Calculated properties

CsK2TeF (P4/mmm) by r2SCAN+rVV10 -> distance to the next valence band 0.00 eV
PbFCl-type europium oxide chloride (P4/nmm) by r2SCAN -> permittivity at 633 nm (ε1) 4.3, permittivity at 633 nm (ε2) 1.2
La3BeInS7 (P63) by r2SCAN with spin–orbit coupling -> valence split off energy 0.11 eV, valence spin splitting 5 meV, valence spin splitting coefficient α 0.12 eV Å, conduction spin splitting 0.00 meV
Ca₃SbO₆ (R-3) by r2SCAN -> theoretical band gap with spin-orbit coupling 0.00 eV
C₅H₇N₃O₃ (P2₁/c) by r2SCAN+rVV10 shifted to the HSE06 gap -> refractive index at 589 nm (along b) 1.52, refractive index at 589 nm (at 4° from c) 1.77, refractive index at 589 nm (nearly perpendicular to the bc plane) 2.06
Sr2FeCrO6 (P1) by r2SCAN+U -> field gradient Vzz (Fe) 3.05 ×10²¹ V/m², field gradient's asymmetry (Fe) 0.17, field gradient Vzz (Cr) 5.13 ×10²¹ V/m², field gradient's asymmetry (Cr) 0.20, quadrupole coupling size (Cr) 18.6 MHz, highest NQR line (Cr) 9.36 MHz
GaScK₂F₆ (Fm-3m) by r2SCAN -> theoretical least direct gap 4.25 eV
Rh₂Ca₂As (Fdd2) by r2SCAN -> mean Bader basin volume (Ca) 14.4 Å³, mean Bader basin volume (Rh) 25.9 Å³, mean Bader basin volume (As) 23.4 Å³